Computed values

| Formula | Symmetry | Functional | Volume [Å³/atom] |
|---|---|---|---|
| PdCuIn4 | P4/mmm | PBEsol | 21 |